{"compound": "(101) surface of α-cristobalite SiO₂ with a single-silanol density of 4.9 nm⁻²", "system": "Ge atom (in GeH2; bonded to 2 H, and to O and Si of the surface) of reacted GeH2 (turned into GeH3O (with OH from the slab, on Si)), coverage 0.61 per nm²", "method": "PBEsol ΔSCF on r2SCAN+rVV10 geometries", "remark": "not checked against measurements; a 3p hole stands in for the 3d one; other products may be lower", "Ge 3d5/2 CLS relative to Ge coordinated to 2 H in an isolated GeH₂ molecule [eV]": -1.26}
{"compound": "Mo(110) with one threefold-site O atom per two top-layer Mo atoms (2×1 periodicity)", "system": "Ge atom (bonded to 4 H) of intact adsorbed GeH4, coverage 0.89 per nm²", "method": "PBEsol ΔSCF on r2SCAN+rVV10 geometries", "remark": "not checked against measurements; a 3p hole stands in for the 3d one; at best metastable, as a reacted form is lower", "Ge 3d5/2 chemical shift from germanium bonded to 4 H in the free GeH₄ molecule, vacuum-referenced by adding the adsorbate-free surface's work function [eV]": -1.58}